Computed values

formula & system & theory & d(Al–C) of the breaking bond [Å] & Mayer bond order (MBO) of the Al–C bond being broken & d(Si–H) of the breaking bond [Å] & Mayer bond order (MBO) of the Si–H bond being broken & interatomic distance R(Al-H) of the incipient bond [Å] & Mayer bond order of the incipient Al···H bond \\
\hline
TS for the homogeneous vapor-phase exchange of ligands that converts AlH(CH3)2 and SiH(CH3)3 into AlH2(CH3) and Si(CH3)4 & on the singlet potential energy surface & ωB97X-D3(BJ) & 2.04 & 0.71 & 1.70 & 0.43 & 1.65 & 0.45 \\